Computed values

DFT (PBE) predicts that a neutral Co vacancy in EuCo2Al9 (space group P6/mmm) (24-atom cell) (remark: doubtful) has an electronic density of states near the Fermi level (within about 0.4 eV) of 0.594 states/eV per atom and a spin polarization near EF of 46.82 %. rev-vdW-DF2 predicts that a freestanding sheet of GeSb2Se2Te2 (space group R3m, #160) (1 layer thick) has an enthalpy of formation of -0.11 eV per atom. DFT (PBE) gives VWO5 (space group Pmma) an electronic density of states near the Fermi level (within about 0.4 eV) of 0.331 states/eV per atom. DFT (PBE) gives Ba2Mg3Zr2Co2 (space group P2/m, #10) a unit-cell parameter a of 8.155 angstrom, a b of 3.745 angstrom, a c-axis lattice parameter of 8.287 angstrom, a crystallographic density Dx of 4.683 g/cm^3, a mean nearest-neighbor separation of 2.834 angstrom and a β angle of the conventional unit cell of 114.8 deg. MACE-MPA-0+D3(BJ) (machine-learned potential) predicts that substitutional Ga on the Si site (GaSi) (site 1 of 2) in α-Si3N4 (1 out of 12) has a ΔE_sub of 3.04 eV. DFT (PBEsol) gives the CrTaO4(010) surface (space group Cmmm, #65) (film thickness 6.6 Å) an ionization potential of 5.03 eV. DFT (PBEsol) gives the GaAl2P3(010) surface (space group Imm2, #44) (film thickness 11.6 Å) a surface energy per unit area of 1.03 J/m^2. DFT (PBEsol) predicts that the ZrPdSn(110) surface (space group F-43m, #216) (film thickness 4.5 Å) has a surface energy per unit area of 1.71 J/m^2.